Simulation summary

r2SCAN+rVV10 run on HfZr3Se6 (C2/m) finished: magnetic moment = 0.0 μB per atom
DFT (r2SCAN) run on cubic Mn6FeGaN2 (No. 225) finished: magnetic moment = 0.0 μB per atom
DFT (r2SCAN) run on monoclinic Ti3MnB4 (No. 6) finished: magnetic moment = 0.0 μB per atom
DFT (r2SCAN) run on monoclinic Ti2V2C3 (No. 12) finished: magnetic moment = 0.0 μB per atom
DFT (r2SCAN) run on monoclinic Ti2S3 (No. 12) (remark: the magnetic order is undecided) finished: magnetic moment = 0.0 μB per atom
DFT (r2SCAN) run on tetragonal Ti3Pd5 (No. 123) finished: magnetic moment = 0.0 μB per atom
DFT (r2SCAN) run on rhombohedral AgCrS2 (No. 160) finished: magnetic moment = 0.0 μB per atom
DFT (r2SCAN) run on tetragonal BaY2O2 (No. 139) finished: magnetic moment = 0.0 μB per atom
DFT (r2SCAN) run on orthorhombic Sc2TeSe2 (No. 70) finished: magnetic moment = 0.0 μB per atom
DFT (r2SCAN) run on Ti6GaC3 (P21/m) (remark: the magnetic order is undecided) finished: magnetic moment = 0.0 μB per atom
DFT (r2SCAN) run on tetragonal TlCuMnS2 (No. 119) finished: magnetic moment = 0.0 μB per atom
DFT (r2SCAN) run on tetragonal LiMn2O4 finished: magnetic moment = 0.0 μB per atom
DFT (r2SCAN) run on tetragonal LiAgO (No. 139) finished: magnetic moment = 0.0 μB per atom
r2SCAN+rVV10 run on Sn2Te3 (P-31m) finished: magnetic moment = 0.0 μB per atom
r2SCANh run on tetragonal AgZn2BO4 (No. 121) finished: magnetic moment = 0.0 μB per atom
optB86b-vdW run on rhombohedral Pt2Se3 (No. 166) finished: magnetic moment = 0.0 μB per atom
DFT (r2SCAN) run on Ti3Co2Ga3 (P-62m) finished: magnetic moment = 0.0 μB per atom
r2SCAN+D4 run on orthorhombic P4Se5 (No. 33) finished: magnetic moment = 0.0 μB per atom
DFT (r2SCAN) run on NaBaBi (P-62m) finished: magnetic moment = 0.0 μB per atom
r2SCAN+U run on rhombohedral Fe3O2(O2)3 (No. 166) finished: magnetic moment = 0.0 μB per atom
DFT (r2SCAN) run on monoclinic Cr5S8 (No. 12) (remark: the magnetic order is undecided) finished: magnetic moment = 0.6 μB per atom
DFT (r2SCAN) run on C36 NbZn2 (P63/mmc) finished: magnetic moment = 0.0 μB per atom
DFT (r2SCAN) run on monoclinic Sr2ZnTeO6 (No. 14) finished: magnetic moment = 0.0 μB per atom
DFT (r2SCAN) run on rhombohedral SmAu3Al7 (No. 167) (remark: 4f moments left out) finished: magnetic moment = 0.0 μB per atom